Si(OH)2F-NHSiH3 + H2O reaction in aqueous solution (Si–N cleavage, silicon nitride cluster model), associative mechanism, in pure water, 3 extra water molecules treated explicitly | ωB97M-V/C-PCM//B3LYP-D4 (remark: this method missed its lab check; the change with temperature is unreliable; ωB97M-V's Si-N barriers are far below those from measured etch rates) | log10 of the reaction rate per bond in 1/s from the Eyring equation for pure water at 80 °C 1.6 | log10 of the reaction rate per bond in 1/s from the Eyring equation for pure water at 160 °C 1.8